{"formula": "single Cu adatom at an In-substituted A-type step of Cu(111), with every second edge atom replaced by In", "xc": "transition-state theory on r2SCAN+rVV10", "remark": "this method missed its lab check on barriers; the adatom is metastable, as it's lower once it enters or rearranges the surface; the added element's arrangement is assumed; the prefactor is assumed, and may be tenfold off; only a scale, as the barrier is under 3 kT", "kex,down per path (T = 400 °C) [s⁻¹]": 1.1e+11}
{"formula": "a single Rh adatom at a B step (with a triangular microfacet), with In in every second site of its edge, of Rh(111)", "xc": "transition-state theory on r2SCAN+rVV10 with PBEsol's prefactor", "remark": "this method missed its lab check on barriers; the adatom is metastable, as it's lower once it enters or rearranges the surface; the slab's magnetism may be an artefact; the added element's arrangement is assumed; the prefactor is assumed, and may be tenfold off", "kex,down per path (T = 25 °C) [s⁻¹]": 2.8e+08, "kex,down per path (T = 100 °C) [s⁻¹]": 1.7e+09, "kex,down per path (T = 250 °C) [s⁻¹]": 1.3e+10, "kex,down per path (T = 400 °C) [s⁻¹]": 4.1e+10}